Simulation summary

Calculations on an inhibitor layer of methanethiol (bound by MeSH + NH2* → CH3S* + NH3) on amorphous Si$_{3}$N$_{4}$ with 4.3 NH$_{2}$ and 4.3 NH per 100 Å² of surface (inhibitor coverage 0.9 nm⁻² (molecules), 1.16 nm² cell) with r²SCAN+rVV10 (remark: one patch of a glass that a learned potential made; the slab has a lower form; this layer may not form) yield a mean S-Si bond length to the surface of 2.17 Å, a mean Q$_{Bader}$ of a molecule's largest adsorbed fragment of -0.74 e and a difference in cell dipole moment, inhibited minus uninhibited surface (positive if its positive end points outward) of -0.14 e Å.